Computed values

ωB97M-V//ωB97X-D3(BJ) gives gaseous ZrO(OH)2 (name: dihydroxooxozirconium) (remark: not checked against measurements) a vertical ionisation energy (VIE) of 10.51 eV, an adiabatic ionisation potential (AIP) of 9.34 eV, a vertical electron affinity EA_v of 0.83 eV, an electron affinity (adiabatic) of 1.00 eV and a vertical detachment energy of the anion of 1.14 eV.
DFT (r2SCAN) gives the wurtzite polymorph of Ga0.75Sc0.25N with 4.17 vacancies per 100 cation sites charge-balanced by 4.17 vacancies per 100 N sites (stress-free, one quasi-random Ga34Sc12N46 cell, uniform polarization reversal through the layered hexagonal structure) (remark: the same calculation in r2SCAN+rVV10 missed its lab check; includes an atom's hop to another site; real films switch at far lower fields) a forward intrinsic coercive field (maximum-slope estimate from the switching path) of 32.2 MV/cm and an intrinsic switching field from the maximum slope of the energy path, backward of 31.9 MV/cm.